Computed values

In3MnY3Ge2 [P-62m] was studied in r2SCAN meta-GGA, where its In 5p orbital occupancy per atom equals 2.2, its EF-referenced center of mass of the occupied In 5p partial DOS equals -3.30 eV, its Ge 4s orbital occupancy per atom equals 1.3, its EF-referenced center of mass of the occupied Ge 4s partial DOS equals -8.92 eV, its Ge 4p orbital occupancy per atom equals 3.0 and its EF-referenced center of mass of the occupied Ge 4p partial DOS equals -2.88 eV.